DFT results

crystal	space group	system	method	remark	¹⁷O A-tensor eigenvalue of smallest magnitude [MHz]	principal component of A(¹⁷O) with the second-largest magnitude [MHz]	oxygen-17 hyperfine interaction tensor eigenvalue farthest from zero [MHz]	core-polarization contribution to the ¹⁷O isotropic hyperfine coupling constant [MHz]
wurtzite OZn	P6_3mc, No. 186	complex of a Zn-site vacancy and a F atom occupying an O lattice site, charge 0, spin 1/2, about C1 symmetry, nucleus: O with 3 Zn at 1.89 Å, 3.53 Å from the atom with the most spin	HSE06	-	0.07	0.09	-9.55	2.66
monoclinic HfO2	-	N at an interstitial site, charge 0, spin 1/2, about C1 symmetry, nucleus: O with 3 Hf at 2.04 to 2.11 Å, 3.18 Å from the atom with the most spin	HSE06	-	-0.97	-1.37	-3.98	0.55
corundum (Al2O3)	-	Sb atom occupying an Al lattice site, charge -3, spin 1/2, about C1 symmetry, nucleus: O with 3 Al at 1.78 to 1.86 Å and 1 Sb at 2.34 Å, 2.34 Å from the atom with the most spin	HSE06	this charge is never the stable one	-101	-101	-148	11.3
InGaZnO4	P2/m	Ga on Zn's site next to interstitial O, Ga and Zn ordered in rows, charge 0, spin 1/2, about C1 symmetry, nucleus: O with 2 Ga at 1.82 to 1.88 Å and 1 Zn at 2.05 Å, 2.42 Å from the atom with the most spin	HSE06	this charge is never the stable one	-17.7	-17.7	-34.9	4.31
low quartz (O2Si)	-	Sn atom occupying a Si lattice site, charge -1, spin 1/2, about C1 symmetry, nucleus: O with 1 Si at 1.59 Å and 1 Sn at 2.07 Å, 2.07 Å from the atom with the most spin	HSE06	a lower, rearranged state exists	-85.4	-85.7	-180	24.9
baddeleyite (O2Zr)	-	complex of H at an interstitial site and a N atom occupying an O lattice site, charge +1, spin 1/2, on the O site with 3 Zr at a mean 2.09 Å, about C1 symmetry, nucleus: O with 3 Zr at 2.05 to 2.20 Å, 2.64 Å from the atom with the most spin	HSE06	this charge is never the stable one	-7.40	-7.73	-39.8	8.92
cubic Y2O3	Ia-3	vacancy of O, charge +1, spin 1/2, about C1 symmetry, nucleus: O with 4 Y at 2.17 to 2.35 Å, 6.23 Å from the atom with the most spin	HSE06	-	-6.66	-6.68	-10.6	0.92
α-quartz GeO2	P3121	B on Ge's site, charge 0, spin 1/2, about C1 symmetry, nucleus: O with 2 Ge at 1.74 to 1.75 Å, 2.89 Å from the atom with the most spin	HSE06	-	-3.79	-3.82	-10.1	1.38
beta-Ga2O3	-	complex of a Ga-site vacancy and a Ge atom occupying a Ga lattice site, charge 0, spin 1, on the Ga site with 4 O at a mean 1.84 Å and the Ga site with 4 O at a mean 1.84 Å, about C2h symmetry, nucleus: O with 2 Ga at 1.98 Å, with the most spin, mean of 2 alike	HSE06	-	44.0	45.2	-159	58.1
rutile TiO2	P42/mnm	vacancy of O next to a vacancy of Ti, charge -1, spin 1/2, about C1 symmetry, nucleus: O with 3 Ti at 1.89 to 2.07 Å, 2.84 Å from the atom with the most spin	HSE06	this charge is never the stable one	-0.04	0.08	-11.0	2.94
hexagonal La2O3	P-3m1, No. 164	O interstitial, charge +1, spin 1/2, about Ci symmetry, nucleus: O with 4 La at 2.38 to 2.41 Å and 1 O at 2.60 Å, 2.6 Å from the atom with the most spin, mean of 2 alike	HSE06	this charge is never the stable one	0.92	1.04	-15.6	4.51
HfO4Zr	Pc, No. 7	La atom occupying a Hf lattice site, polar orthorhombic phase, Hf and Zr in alternate (001) planes, charge 0, spin 1/2, about C1 symmetry, nucleus: O with 2 Hf at 2.13 to 2.20 Å, 1 Zr at 2.27 Å and 1 O at 2.28 Å, with the most spin	HSE06	a lower, rearranged state exists; the defect's images may have set the spin's place	30.4	31.8	-237	77.0
bixbyite In2O3	-	complex of an O interstitial and an O interstitial, charge +1, spin 1/2, about C1 symmetry, nucleus: O with 1 O at 1.46 Å and 2 In at 2.08 to 2.24 Å, part of the defect, 2.64 Å from the atom with the most spin	HSE06	-	4.49	4.89	-9.86	3.65
HfSiO4	I41/amd	N on O's site next to a vacancy of O, charge 0, spin 1/2, about Cs symmetry, nucleus: O with 1 Si at 1.63 Å and 2 Hf at 2.14 to 2.22 Å, 3.5 Å from the atom with the most spin, mean of 2 alike	HSE06	this charge is never the stable one	-4.65	-4.77	-12.8	1.92